DFT results

substrate-free film of 10 cation layers cut parallel to (112̄0) from a wurtzite-type GaN crystal (P63mc), with 1 HCl taken up on each face per 29 Å² cell by r2SCAN on r2SCAN+rVV10 geometries (remark: not checked against measurements; sensitive to the arrangement of H) => vacuum-level difference ΔE_vac between the two sides (absolute value) 0.00 eV
reaction of [VOF₂(H₂O)₃]⁺ with HF in water to give [VOF₂(HF)(H₂O)₂]⁺ and H₂O by ωB97M-V/SMD//B3LYP-D4 with no outer waters (remark: not checked against measurements, and ωB97M-V/SMD's mean absolute error on binding constants is 8.1 log units) => log10 equilibrium constant (25 °C) -4.2, standard reaction Gibbs energy at 25 °C 24.2 kJ mol⁻¹
free-standing (110) slab of polar orthorhombic (Pca21) Hf₀.₅Zr₀.₅O₂ with 8 cation layers, polar axis c, Hf and Zr in alternate planes, with 1 NH3 taken up on each face per 37 Å² cell by one-shot HSE06 on r2SCAN+rVV10 orbitals and geometries (remark: this method missed its lab check; sensitive to the arrangement of H; the k-mesh can miss a band edge) => ionisation potential from the bulk valence band maximum averaged over the two faces 6.95 eV
In-Ga-Zn oxide (amorphous, 4:1:1 metal atomic ratio), 12 Ga atoms, defect-free, quenched sample 4 by r2SCAN with semicore states (remark: such values missed their lab check; a learned potential made the glass) => ⁷¹Ga C_Q magnitude averaged over all sites 17.3 MHz, average absolute ⁷¹Ga NQCC (C_Q) across the 3 sites bonded to 4 O atoms 26.0 MHz, average absolute ⁷¹Ga NQCC (C_Q) across the 6 sites bonded to 5 O atoms 13.2 MHz, average absolute ⁷¹Ga NQCC (C_Q) across the 3 sites bonded to 6 O atoms 16.7 MHz